At the ωB97X-D3(BJ) level, gaseous GaMe2(NH2)⁻ (doublet, anion of: amidodimethylgallium) (remark: the ion is at best metastable) shows a Ga-C distance (center to ligand) of 2.026 Å, a Ga-N distance of 1.935 Å, a C-Ga-C angle of 114 degrees and a C-Ga-N angle of 109 degrees.

At the PBE0-D3(BJ) level, gaseous [Sc(OMe)3]2 shows a dipole moment of 0.02 D, a HOMO energy of -7.25 eV, a calculated HOMO-LUMO gap of 6.42 eV, a zero-point energy of 654.9 kJ/mol, a standard entropy at 298 K of 730 J/(mol K) and a harmonic wavenumber of the strongest infrared band of 1215 cm-1.

According to transition-state theory on HSE06-D3(BJ)//r2SCAN+rVV10, the reaction NH3(g) → NH2* + H* (dissociative adsorption; NH2 goes to the Si atom and H to the Ge atom) at neighbouring atoms of two dimers in one row (bare Si and bare Ge) on unpassivated, adsorbate-free Si(001) surface, 2×1 (2.36 nm² supercell) (remark: r2SCAN+rVV10 missed its lab check on barriers; a state with two lone dangling bonds may have a lower, spin-polarized form; the adsorbed state is at another site) has a log10 of the rate constant of crossing the barrier in s⁻¹ (from the adsorbed state, 400 °C) of 4.1, a log10 of the rate constant of crossing the barrier in s⁻¹ (from the adsorbed state, 600 °C) of 6.0, a log10 of the rate constant of crossing the barrier in s⁻¹ (from the adsorbed state, 800 °C) of 7.2 and a log10 of the rate constant of crossing the barrier in s⁻¹ (from the adsorbed state, 1000 °C) of 8.0.

According to harmonic transition-state theory on r2SCAN+rVV10//rev-vdW-DF2, Cl loss from adsorbed MoO(NH2)Cl4 to give MoO(NH2)Cl3* and Cl* on β-Mo2N(001) with Mo/N termination (remark: the same calculation in rev-vdW-DF2 missed its lab check on barriers; may include the slab's own magnetism) has a log10 of the forward rate constant in s⁻¹ (200 °C) of 9.9, a log10 of the forward rate constant in s⁻¹ (300 °C) of 10.4 and a log10 of the forward rate constant in s⁻¹ (400 °C) of 10.7.